| compound | symmetry | case | functional | remark | result | observed |
|---|---|---|---|---|---|---|
| ClLa2O | No. 166 | - | LAK | - | heat of formation -2.5 eV atom⁻¹ | - |
| K2NiF4-type dicalcium silicate | - | biaxially strained by +2% in the (100) plane | r²SCAN | - | lowest zone-center optical phonon frequency (negative if imaginary) 190.7 1/cm; orientationally averaged electronic relative permittivity ε_r,∞ 3.497; zero-frequency electronic refractive index (directional average) 1.870 | unstrained Ca2SiO4 (β (larnite), P21/c): refractive index = 1.715 (at 589 nm) |
| BaP2Ru2 | No. 139 | - | PET-OMAD-S (machine-learned potential) | - | V/N 19 Å³/atom | - |
| rock-salt magnesium selenide | - | -3% uniaxial strain parallel to [111] | GGA-PBEsol | - | calculated electronic band gap 1.5 eV | unstrained MgSe (zinc blende, F-43m): band gap = 4.05 eV (300 K) |
| Mg2Ni4AsP3 | Amm2 | +1.8% shear strain between [100] and [001] | HSE | - | calculated electronic band gap 0.0 eV | - |
| YScAu2Ge2 | P3m1 | +1.6% biaxial strain in the (0001) plane | HSE | doubtful: the average over energy may be far from the value at the Fermi level itself, and can even change the other way | DOS near E_F (about ±0.2 eV) 0.163 states/eV per atom | - |
| Cd2Sb4SiSn | No. 121 | - | GGA-PBEsol | - | V/N 32 Å³/atom | - |
| AlNiSb | No. 216 | - | LDA | without LO-TO splitting | top zone-centre optical mode 248 1/cm | - |